CH2CCH* decomposition to CH2* + CHC* on an Si-terminated IrSi(011) slab with axes labelled so that b < a < c by optB88-vdW//rev-vdW-DF2 (remark: the same calculation in rev-vdW-DF2 missed its lab check) => activation barrier from the adsorbed reactant 1.28 eV
the reaction CH2CHCH2* → CH2CH* + CH2* on Ni-terminated δ-Ni2Si(100) (axes b < a < c) by r2SCAN+rVV10//rev-vdW-DF2 (remark: the same calculation in rev-vdW-DF2 missed its lab check) => activation barrier from the adsorbed reactant 1.18 eV
reaction MoCl* → Mo* + Cl* on Mo/Si-terminated tetragonal MoSi2(110) by rev-vdW-DF2 (remark: this method missed its lab check) => activation barrier from the adsorbed reactant 0.84 eV
CH2CCHCCH(ads) → CH2CCHC(ads) + CH(ads) on mixed-terminated (Ni/Si) NiSi(111) by optB88-vdW//rev-vdW-DF2 (remark: the same calculation in rev-vdW-DF2 missed its lab check; the saddle has no imaginary mode on a rigid slab; a much lower path may exist) => activation barrier from the adsorbed reactant 2.08 eV, energy of the transition state relative to the gas-phase reactant -2.18 eV
cleavage of hydrogen from surface-bound SiH2Cl2, with SiHCl2 and H both staying adsorbed, on tetragonal WSi2(112) terminated by silicon by optB88-vdW//rev-vdW-DF2 (remark: the same calculation in rev-vdW-DF2 missed its lab check) => activation barrier from the adsorbed reactant 0.33 eV, energy of the transition state relative to the gas-phase reactant -0.13 eV
the reaction SiH2I* → SiHI* + H* on Mo(110) by RPBE//rev-vdW-DF2 => activation barrier from the adsorbed reactant 0.11 eV
MoO2Br2(ad) → MoO2Br(ad) + Br(ad) on β-Mo2N(001) (Mo/N-terminated) by RPBE//rev-vdW-DF2 (remark: it probably has a faster way to split) => activation barrier from the adsorbed reactant 0.20 eV, energy of the transition state relative to the gas-phase reactant -3.42 eV
reaction Al(C2H5)(dmap)* → Al(dmap)* + C2H5* on Al-terminated θ-CuAl2(001), dmap: 1-dimethylamino-2-propoxide by r2SCAN+rVV10//rev-vdW-DF2 (remark: the same calculation in rev-vdW-DF2 missed its lab check) => activation barrier from the adsorbed reactant 0.48 eV